Computed values

Formula & Symmetry & Case & Functional & Remark & Result \\
\hline
rhombohedral CuGaSi$_{2}$O$_{6}$ & R3 & P = 10 GPa & PBEsol & doubtful & hole mass (harmonic mean over directions) 3.963 m_e \\
ilmenite cadmium metastannate & - & under uniaxial strain of +2.4% in the [1$\bar{1}$00] direction, other dimensions fixed & PET-MAD-S 1.6 (machine-learned potential) & - & energy relative to the unstrained cell 6.262 meV/atom; uniaxial stress, positive in tension 6.279 GPa \\
tetragonal La$_{2}$MnPt$_{3}$As$_{4}$ & P$\bar{4}$m2 & FM state & r²SCAN & - & magnetic moment 0.43 μB per atom \\
rhombohedral KHCl$_{2}$ & R$\bar{3}$m & - & r²SCAN & - & volume 30.7 Å³ per atom \\
trigonal Ru$_{2}$Pt$_{7}$ & P$\bar{3}$1m & - & rMS-RPBEl & - & formation energy 0.00 eV per atom \\
triclinic CuGeF$_{6}$ & P$\bar{1}$ & - & PBEsol & - & formation energy -2.08 eV per atom \\
ZrV3O6 & R-3 & - & HSE06 & doubtful: the run may have ended in a false, metastable or unconverged electronic or spin state & density 4.752 g/cm³; mean distance to the nearest neighbour 1.899 Å; lattice constant a 7.779 Å; lattice constant c 13.61 Å; mean distance from the V site to its 5 nearest neighbours 1.997 Å \\
rhombohedral Pb$_{3}$CdTe$_{4}$ & R$\bar{3}$m & - & PBEsol & - & volume 31.7 Å³ per atom \\
Sr3Al2In4 & C2/m & - & AM05 & - & density of states within about 0.2 eV of the Fermi level 0.395 states/eV per atom \\
tetragonal Nb$_{3}$MoRu$_{2}$ & P4/mmm & - & PBEsol & - & lowest optical phonon at the zone centre (negative if imaginary) 90.22 cm⁻¹ \\
SiSn & I-4 & - & PBEsol & - & volume 26.6 Å³ per atom \\
K2HfBr5I & I4mm & - & r²SCAN+rVV10 & doubtful & electron effective mass 1.14 electron masses \\
cubic BaHfPb$_{2}$O$_{6}$ & F$\bar{4}$3m & - & r²SCAN & doubtful & hole mass (harmonic mean over directions) 1.789 m_e \\
CsCl-type LaIn & Pm-3m & - & r²SCAN & - & density of states within about 0.2 eV of the Fermi level 0.468 states/eV per atom; mean Fermi velocity 4.165 10⁵ m/s; shear modulus (Hill average) 22.14 GPa; Young's modulus (Hill average) 58.06 GPa; elastic constant C11 63.13 GPa; elastic constant C12 45.24 GPa \\
orthorhombic FeMnNi$_{3}$ & Cmcm & P = 5 GPa & PBEsol & doubtful: it relaxed to a cell whose proportions differ from the given one's by over 8% & volume 10.3 Å³ per atom \\
ErP & P63/mmc & - & PET-OMat-S (machine-learned potential) & - & volume 23.0 Å³ per atom \\